Within r2SCAN meta-GGA, an O atom (bonded to 2 Ga and 1 Zn; 3.73 Å from the defect) at interstitial H (charge -1; as H on metal; nearest metals Ga at 1.6 Å, Zn at 2.1 Å, Ga at 2.6 Å, Zn at 2.7 Å and Ga at 3.1 Å) in amorphous In-Ga-Zn-O (In:Ga:Zn = 1:1:2) (remark: such values missed their lab check; a learned potential made the glass; usually not the lowest form at this charge) is found to have a quadrupole coupling C_Q of ¹⁷O of 5.43 MHz and a field-gradient asymmetry η of 0.67.
AsH3 adsorbed on Ru(0001)-(2×2)-O with 0.25 ML O in hcp hollows (molecular adsorption, coverage 0.99 nm⁻²) was studied in RPBE (remark: not checked against measurements; at best metastable, as a reacted form is lower in r2SCAN+rVV10), where its adsorption energy (negative if bound) equals -0.78 eV.
S→Al substitution (S in place of Al) at the Σ3 (111)[1-10] symmetric tilt GB in CsCl-structure RhAl (most stable solute configuration, Γ = 1/0.61 atoms/nm²) was studied in r2SCAN meta-GGA, where its shortest S-Al distance from the solute equals 2.27 Å, its shortest S-Rh distance from the solute equals 2.30 Å and its Voronoi volume of the S solute equals 14.1 Å³.
an isolated pair of neutral Rb and Hg atoms (lowest electronic state found, relative to the separate atoms) was studied in scalar-relativistic ωB97M-V (remark: not checked against measurements), where its interaction energy (0.35 Å apart) equals 10074.4 eV, its interaction energy (0.4 Å apart) equals 6955.3 eV, its interaction energy (0.45 Å apart) equals 4896.6 eV, its interaction energy (0.5 Å apart) equals 3482.5 eV, its interaction energy (0.6 Å apart) equals 1882.3 eV and its interaction energy (0.7 Å apart) equals 1102.1 eV.
Within transition-state theory on RPBE//r2SCAN+rVV10, the reaction AsH3(g) → AsH2* + H* (dissociative adsorption) at two bonded surface atoms (bare Si and bare Si) on otherwise H-covered Si(110) (1.25 nm² cell) (remark: r2SCAN+rVV10 missed its lab check on barriers) is found to have a log10 of the rate of crossing the barrier in s⁻¹ (from the gas at 1 Torr, per free site, 400 °C) of 0.3, a log10 of the rate of crossing the barrier in s⁻¹ (from the gas at 1 Torr, per free site, 600 °C) of 0.9, a log10 of the rate of crossing the barrier in s⁻¹ (from the gas at 1 Torr, per free site, 800 °C) of 1.3 and a log10 of the rate of crossing the barrier in s⁻¹ (from the gas at 1 Torr, per free site, 1000 °C) of 1.6.
An O atom (bonded to 3 In; 2.76 Å from the defect) at interstitial H (charge -1; as H on metal; nearest metals In at 1.9 Å, In at 2.0 Å, In at 2.9 Å, In at 3.1 Å and In at 3.1 Å) in non-crystalline In2O3 was studied in r2SCAN meta-GGA (remark: not checked against measurements; a learned potential made the glass; usually not the lowest form at this charge; without the cell's charged background, about 0.2 eV higher per unit of positive charge; with the core hole its sign may differ), where its initial-state O 1s binding-energy shift (relative to its element's mean in the defect-free film) equals 0.04 eV and its initial-state O 1s binding-energy shift (relative to the same atom without the defect) equals -0.04 eV.
An O atom (bonded to 1 In, 2 Ga and 1 Zn; 2.71 Å from the defect) at an O vacancy holding one H (charge -1; as H on metal; the missing O was bonded to 1 In, 1 Ga and 2 Zn; nearest metals Ga at 1.7 Å, Zn at 1.9 Å, In at 2.4 Å, Zn at 2.5 Å and Ga at 3.5 Å) in amorphous InGaZnO4 generated with a cooling rate of 3 K/ps was studied in r2SCAN meta-GGA (remark: not checked against measurements; a learned potential made the glass; it may ionize in a larger cell; metals trap two of the electrons, and in HSE06 such forms are almost never as stable as charge +1; without the cell's charged background, about 0.2 eV higher per unit of positive charge; with the core hole its sign may differ), where its initial-state O 1s binding-energy shift (relative to its element's mean in the defect-free film) equals 0.14 eV and its initial-state O 1s binding-energy shift (relative to the same atom without the defect) equals -0.21 eV.
the reaction MoOBr4* → MoBr4* + O* on Si-terminated hexagonal MoSi2(10-11) was studied in rev-vdW-DF2 (remark: this method puts whole depositions too far uphill; the surface itself rearranges), where its reaction energy (each species adsorbed separately) equals -0.62 eV.
C2H6 adsorbed on Si-terminated tetragonal WSi2(112) was studied in r2SCAN+rVV10//rev-vdW-DF2 (remark: the same calculation in rev-vdW-DF2 missed its lab check on binding energies), where its harmonic free energy of adsorption at 10 Pa (200 °C) equals 0.71 eV, its harmonic free energy of adsorption at 10 Pa (300 °C) equals 0.89 eV and its harmonic free energy of adsorption at 10 Pa (400 °C) equals 1.08 eV.
BI3(ads) on Mo(321) was studied in rev-vdW-DF2 (remark: an adsorbate has partly split; some starts fell apart, so it may be short-lived), where its zero-point energy change on adsorption equals -0.04 eV, its net Bader charge on the adsorbate equals -0.88 e, its work function change on adsorption (one adsorbate per 1.11 nm²) equals -0.11 eV and its highest harmonic wavenumber of the adsorbate equals 265 cm-1.
S on O's site in monoclinic ZrO2 (P21/c) (on the O site with 3 Zr neighbours at a mean 2.09 Å, net spin 1 μB at charge +1 and 0 μB at charge 0) was studied in DD-r2SCAN (remark: it has rearranged away from the named sites; one charge is never the lowest (negative U); such barriers missed their lab check, and real ones can be far lower), where its Marcus capture barrier (electron capture at charge +1) equals 1.57 eV.
Within DFT (PBEsol), P21/c Hf0.5Zr0.5O2 with 3.12% of the cations replaced by Sc and 3.12% by Ta (zero stress, one Hf15Zr15ScTaO64 special quasirandom structure (SQS)) (remark: not checked against measurements) is found to have a shortest edge of the pseudocubic cell of 5.106 Å, a middle edge of the pseudocubic cell of 5.187 Å and a longest edge of the pseudocubic cell of 5.277 Å.
Within HSE06 hybrid DFT, Pca2₁ HfO2 with Zr on 50% of cation sites, the dopants filling neighbouring cation planes one after another along a (0 GPa, relaxed Hf16Zr16O64 supercell, single domain, 1-axis on the long axis, 3-axis on the polarization vector as defined from cubic fluorite) (remark: not checked against measurements) is found to have an elastic constant C44 of 95 GPa, an elastic constant C55 of 88 GPa and an elastic constant C66 of 130 GPa.
An O atom (neighbours In at 2.09 Å (which has 5 O), In at 2.11 Å (5 O), In at 2.19 Å (6 O); H at 2.28 Å; 2.28 Å from the defect) at an O vacancy holding two H (charge 0; as two H on metals; the missing O was bonded to 1 In, 1 Ga and 1 Zn; nearest metals Zn at 1.5 Å, Ga at 2.0 Å, In at 2.2 Å, Ga at 2.8 Å and Zn at 3.7 Å) in amorphous In-Ga-Zn-O (In:Ga:Zn = 2:1:1) was studied in LAK ΔSCF on r2SCAN geometries (remark: not checked against measurements; a learned potential made the glass), where its core-level O 1s binding-energy shift (relative to its element's mean in the defect-free film) equals -0.54 eV.
Within PBE0-D3(BJ)//ωB97X-D3(BJ), the gas-phase ligand exchange SiH3N(CH3)2 + Al(N(CH3)2)3 → SiH2(N(CH3)2)2 + AlH(N(CH3)2)2 (remark: not checked against measurements) is found to have a reaction enthalpy at 298 K of 4.6 kJ/mol.
Within HSE06 on r2SCAN+rVV10 geometries, In(Hf) substitutional point defect at the 180° domain wall with (010) wall plane in FE orthorhombic Pca2_1 Hf0.5Zr0.5O2 (for a defect in the -1 charge state at (0, 0, 0) of the nonpolar parent cell, one per 53 Å² of Pbca-like wall, tetragonal distortion inverted, polar layers in registry, cation layers alternating along c) (remark: not checked against measurements; uncorrected for its images' field, which can attract the wall) is found to have a binding energy to the wall (positive if they attract) of 0.032 eV and a size of its energy difference between the two domains of 0.001 eV.
one Kr atom on free-standing monolayer h-BN with a ten-atom hole (two fused rings) whose 8 rim atoms each carry one H (the relaxed defect's two sides differ, and one is called the upper) was studied in r2SCAN+rVV10 (remark: r2SCAN+rVV10 missed its lab check on the few such cases measured), where its energy relative to the free gas (at the transition state for passing through) equals 0.37 eV, its adsorption energy (in its physisorption well on the upper side, negative if bound) equals -0.125 eV, its adsorption energy (in its physisorption well on the way out below, negative if bound) equals -0.123 eV and its barrier to pass through the sheet from its physisorption well on the upper side equals 0.49 eV.
CaCd2 (Imma, #74) (relaxed using the r2SCAN functional, a the shortest axis and c the longest) was studied in HSE06 + Boltzmann transport with a constant mean free path (remark: the same calculation in r2SCAN missed its lab check), where its apparent carrier density from the size of the mean Hall coefficient at 295 K equals 33.7 ×10²² cm⁻³ and its Hall mobility at 295 K per nm of mean free path equals 0.128 cm²/(V s).
solid Zr(C11H19O4)2(OtBu)2 (C11H19O4 has SMILES CC(C)(C)OC(=O)C=C([O-])OC(C)(C)C) (molecular crystal, space group P-1, 4 formula units per primitive cell, an ordered model of a disordered crystal) was studied in PBE0-D4//rev-vdW-DF2 (remark: the same calculation in rev-vdW-DF2 missed its lab check on differences between like compounds), where its static sublimation energy (no vibrations) equals 133.5 kJ/mol, its sublimation enthalpy at 298 K (estimated as the static energy minus 2RT) equals 128.6 kJ/mol and its D4 dispersion part of the static sublimation energy equals 156.1 kJ/mol.
Within r2SCAN meta-GGA, a random zinc-blende GaAs0.5P0.5 alloy is found to have a mean Bader charge of Ga of 0.85 e, a mean Bader charge of P of -0.91 e and a mean Bader charge of As of -0.78 e.
Within HSE06-D3(BJ)//r2SCAN+rVV10, the reaction O-H* + Hf(OMe)4 → O-Hf(OMe)3* + MeOH (first ligand exchange) on silanol-terminated SiO2(101) in the α-cristobalite structure, αOH = 4.9 OH/nm² (single silanols only) (slab model with a 1.63 nm² lateral cell) (remark: r2SCAN+rVV10 missed its lab check on barriers) is found to have an activation barrier (from the adsorbed state) of 0.01 eV, a transition-state energy (relative to the separated reactants) of -1.38 eV, a reverse barrier (from the adsorbed products) of 0.59 eV and an overall barrier (largest rise from any state to a later one, desorption included) of 0.78 eV.
Within r2SCAN meta-GGA, O at an interstitial site in amorphous In-Ga-Zn oxide (In:Ga:Zn = 2:3:1 at. ratio) (charge -2, as an oxide ion, with O bonded to Ga at 1.94 Å, Ga at 1.95 Å, In at 2.18 Å, In at 2.34 Å) (remark: a learned potential made the glass) is found to have a highest harmonic wavenumber of the defect's atoms, with the host held of 591 cm-1 and a Bader charge of that O of -1.32 e.
Within HSE06 hybrid DFT, Hf0.5Zr0.5O2:Ni (Pca2₁, 9.38% cation-site substitution, 4.69% of O sites vacant for charge balance) (0 GPa, Zr15Hf14Ni3O61 quasirandom supercell, single configuration, single domain, 1-axis on the long axis, 3-axis on the polarization vector as defined from cubic fluorite) (remark: not checked against measurements) is found to have an elastic constant C44 of 65 GPa, an elastic constant C55 of 65 GPa and an elastic constant C66 of 81 GPa.
the product complex (PC) for the ligand exchange SnCl4(g) + Al(C2H5)3(g) → Sn(C2H5)Cl3(g) + Al(C2H5)2Cl(g) (2S+1 = 1) was studied in ωB97M-V//ωB97X-D3(BJ) (remark: not checked against measurements), where its enthalpy at 298 K relative to the separated reactants equals -175.7 kJ/mol.